{"compound": "SnCu2MgTe4", "space_group": "No. 121", "method": "DFT (r2SCAN)", "C33 [GPa]": 66.90, "C44 [GPa]": 26.19, "Poisson's ratio (Voigt–Reuss–Hill average)": 0.318, "isotropic aggregate V_P [km/s]": 3.698, "shear sound speed (polycrystalline) [km/s]": 1.911, "Debye temperature (elastic) [K]": 205.1}
{"compound": "InKO2", "space_group": "No. 164", "method": "DFT (PBEsol)", "C33 [GPa]": 203.1, "C44 [GPa]": 23.84, "Poisson's ratio (Voigt–Reuss–Hill average)": 0.292, "isotropic aggregate V_P [km/s]": 5.346, "shear sound speed (polycrystalline) [km/s]": 2.896, "Debye temperature (elastic) [K]": 393.4}
{"compound": "Al8Zr3Y", "space_group": "No. 156", "method": "DFT (PBEsol)", "C33 [GPa]": 201.2, "C44 [GPa]": 84.24, "Poisson's ratio (Voigt–Reuss–Hill average)": 0.186, "isotropic aggregate V_P [km/s]": 7.084, "shear sound speed (polycrystalline) [km/s]": 4.398, "Debye temperature (elastic) [K]": 551.6}
{"compound": "AgZr4Hf", "space_group": "No. 123", "method": "DFT (PBEsol)", "C33 [GPa]": 141.7, "C44 [GPa]": 57.29, "direction-averaged Drude plasma frequency [eV]": 3.616, "ħω_p,ab [eV]": 3.970, "orientation-averaged ρλ product [10⁻¹⁶ Ω m²]": 12.54, "bulk resistivity × MFP, basal plane [10⁻¹⁶ Ω m²]": 10.24}